Formula & Case & Theory & Remark & BE(Mo 3d5/2) relative to the Fermi edge with single-line experimental calibration [eV] & ΔBE(Mo 3d5/2) vs. the substrate peak [eV] & Mo 3d5/2 CLS in the initial-state approximation, relative to the substrate peak [eV] & Final-state component of the Mo 3d5/2 CLS (referenced to the substrate line) [eV] \\
\hline
bare Mo(110) & surface Mo atom (bonded to 10 Mo, and to Cl and Si of the adsorbate; 0.1 Å above the adsorbate-free surface's top heavy atom; one of 2 alike) beside intact adsorbed SiCl2, coverage 0.89 per nm² & r2SCAN ΔSCF on r2SCAN+rVV10 geometries & its lab check passed, but had no case like this; at best metastable, as a reacted form is lower & 227.73 & -0.16 & -0.04 & -0.12 \\